Computed values

At the HSE06 level, tetragonal Bi$_{2}$NiRuTi$_{2}$ (I-42d, tetragonal) (biaxially strained by -0.8% in the (001) plane) shows a computed band gap of 0.69 eV.
At the r2SCAN level, cubic SnTi$_{3}$ (Pm-3m, cubic) shows a volume of 17.9 Å³ per atom.
At the r2SCAN level, Pd4NiCoSn2 (Pmmm) shows a density of states within about 0.2 eV of the Fermi level of 0.317 states/eV per atom, a spin polarisation near the Fermi level of -21.71 % and a largest spin moment on one atom of 1.727 μB.
At the r2SCAN+D3(BJ) level, trigonal In$_{4}$P$_{2}$AsSb (P3m1, trigonal) shows a volume of 28.2 Å³ per atom.
At the MS-PBEl level, orthorhombic PtHfO$_{4}$ (Cmmm, orthorhombic) (initial space group P2/m) (remark: doubtful: it includes the strain energy of another functional's geometry) shows an energy relative to the I41md structure of -17.35 meV/atom.
According to HSE06, monoclinic Ni$_{8}$Co$_{4}$Fe (C2/m, monoclinic) (under 2 GPa) has a computed band gap of 0.00 eV.
At the PBEsol+D3 level, monoclinic KCN$_{5}$O$_{2}$ (Cc, monoclinic) (biaxially strained by -1% in the (001) plane) shows a computed band gap of 2.79 eV.
According to r2SCAN, hexagonal SnSc$_{3}$N$_{2}$ (P6$_{3}$/mmc, hexagonal) (under 6 GPa) has a volume of 14.5 Å³ per atom.
According to PET-OMAD-S (machine-learned potential), Hf3ZrSb2As2 (P-3m1) (+1.5% biaxial strain in the (10-10) plane) has an energy relative to the unstrained cell of 4.686 meV/atom and a mean in-plane stress, positive in tension of 2.387 GPa.
According to rMS-RPBEl, orthorhombic Cr$_{3}$NbC$_{4}$ (Fmm2, orthorhombic) (remark: doubtful: it includes the strain energy of another functional's geometry) has a formation energy of 0.09 eV per atom.
At the r2SCAN+rVV10 level, monoclinic ReTi$_{2}$S$_{3}$Se$_{3}$ (Cm, monoclinic) shows a volume of 20.0 Å³ per atom.
According to PBEsol, trigonal Mn$_{6}$CN$_{2}$ (P-31m, trigonal) has a net magnetic moment of 1.19 μB per atom.
According to TPSS, CuGaTe2 (I4/mcm) has a density of states within about 0.2 eV of the Fermi level of 0.235 states/eV per atom.
At the rVV10 level, orthorhombic C$_{7}$BrF$_{4}$N (Pna2$_{1}$, orthorhombic) (under 3 GPa) shows a mean electron effective mass of 2.60 electron masses.
At the BEEF-vdW level, hexagonal PdFeS$_{2}$ (P-6m2, hexagonal) (under 16 GPa) (remark: doubtful) shows a net magnetic moment of 0.37 μB per atom.
According to HSE06, Y6Ag4AlGa (C2/m) (+1.6% biaxial strain in the (010) plane) has a density of states within about 0.4 eV of the Fermi level of 0.603 states/eV per atom, an energy relative to the unstrained cell of 4.248 meV/atom and a mean in-plane stress, positive in tension of 1.693 GPa.